{"formula": "Y5Sc3Bi6As2", "sg": "R-3m", "xc": "DFT (r2SCAN)", "density [g/cm³]": 7.259, "mean distance to the nearest neighbour [Å]": 3.017, "lattice constant a [Å]": 8.632, "lattice constant c [Å]": 21.09, "mean distance from the Bi site to its 6 nearest neighbours [Å]": 3.050}
{"formula": "Na2SiSe3", "sg": "Cmc21, #36", "xc": "DFT (r2SCAN)", "density [g/cm³]": 3.113, "mean distance to the nearest neighbour [Å]": 2.470, "lattice constant a [Å]": 13.53, "lattice constant b [Å]": 8.076, "lattice constant c [Å]": 6.075, "mean distance from the Na site to its 4 nearest neighbours [Å]": 2.935}
{"formula": "ordered Cs0.25Rb0.75Na0.5Li0.5Te", "sg": "Fmm2, #42", "xc": "hybrid DFT (HSE06)", "density [g/cm³]": 3.676, "mean distance to the nearest neighbour [Å]": 3.270, "lattice constant a [Å]": 10.25, "lattice constant b [Å]": 10.27, "lattice constant c [Å]": 16.48, "mean distance from the Cs site to its 9 nearest neighbours [Å]": 3.836}
{"formula": "Ba4SbI5", "sg": "Immm", "xc": "DFT (r2SCAN)", "density [g/cm³]": 4.398, "mean distance to the nearest neighbour [Å]": 3.483, "lattice constant a [Å]": 5.205, "lattice constant b [Å]": 9.417, "lattice constant c [Å]": 20.11, "mean distance from the Sb site to its 6 nearest neighbours [Å]": 3.490}
{"formula": "TaW3Se8 (tantalum tungsten selenide)", "sg": "Pmm2, #25", "xc": "r2SCAN+D3(BJ)", "density [g/cm³]": 9.053, "mean distance to the nearest neighbour [Å]": 2.539, "lattice constant a [Å]": 3.338, "lattice constant b [Å]": 12.95, "lattice constant c [Å]": 5.787, "mean distance from the Ta site to its 6 nearest neighbours [Å]": 2.566}
{"formula": "CO2", "sg": "P42/mnm, #136", "xc": "DFT (r2SCAN)", "density [g/cm³]": 2.681, "mean distance to the nearest neighbour [Å]": 1.462, "lattice constant a [Å]": 5.045, "lattice constant c [Å]": 2.142, "shortest distance from C to another atom [Å]": 1.462, "measured": "CO2 (cubic, Pa-3): density 1.56 g/cm³ (194 K)"}
{"formula": "ordered SnS0.25Se0.5Te0.25", "sg": "I-4m2, #119", "xc": "DFT (r2SCAN)", "density [g/cm³]": 5.875, "mean distance to the nearest neighbour [Å]": 2.958, "lattice constant a [Å]": 6.080, "lattice constant c [Å]": 12.12, "mean distance from the Sn site to its 6 nearest neighbours [Å]": 3.038}
{"formula": "Ru4NbC3N2", "sg": "R-3m, #166", "xc": "DFT (r2SCAN)", "density [g/cm³]": 8.966, "mean distance to the nearest neighbour [Å]": 2.084, "lattice constant a [Å]": 3.163, "lattice constant c [Å]": 35.99, "mean distance from the Ru site to its 6 nearest neighbours [Å]": 2.172}